At the r²SCAN+SOC level, NbTa5As3P3 (P3m1) shows a density of states within about 0.4 eV of the Fermi level of 0.175 states/eV per atom. According to HISS, Al-site As in yttrium monoaluminate (Pnma) (1/8 substitution) has a computed widest gap near the Fermi level of 5.470 eV and a computed gap between filled and empty levels of 5.470 eV. According to DFT (PBEsol), a thin film exposing the (001) face of Al3Fe4 (approximately 10 Å thick, {100} in cubic notation, with indium replacing the outermost aluminum) has a mean distance to the nearest neighbour of 2.516 Å, a height between the outermost atoms of 8.802 Å and a distance from a replaced site to the nearest atom of the rest of the film of 2.722 Å. According to DFT (PBEsol), Y-site La in yttrium(III) fluoride (P-3c1) (1/6 substitution) has a computed widest gap near the Fermi level of 6.570 eV and a computed gap between filled and empty levels of 6.570 eV.